1. SnHgS2 (P-3m1): PET-MAD-S 1.6 (machine-learned potential) elastic constant C44 0.53 GPa, Poisson's ratio (Hill average) 0.325
2. Hf3Te2Se (#155): GGA-PBEsol elastic constant C44 117.7 GPa, Poisson's ratio (Hill average) 0.259, longitudinal speed of sound in a polycrystal 4.307 km/s, transverse speed of sound in a polycrystal 2.458 km/s, elastic Debye temperature 292.8 K
3. In4MgAs4Se (#160): PET-OMAD-S+D3(BJ) (machine-learned potential) elastic constant C44 16.87 GPa, Poisson's ratio (Hill average) 0.329, longitudinal speed of sound in a polycrystal 3.978 km/s, transverse speed of sound in a polycrystal 2.007 km/s, elastic Debye temperature 223.1 K
4. ScHfIrCu (F-43m): GGA-PBEsol elastic constant C44 69.71 GPa, Drude plasma energy (mean over directions) 4.303 eV, resistivity times mean free path, ρλ (mean over directions) 11.64 10⁻¹⁶ Ω m², Poisson's ratio (Hill average) 0.355, longitudinal speed of sound in a polycrystal 4.368 km/s, transverse speed of sound in a polycrystal 2.071 km/s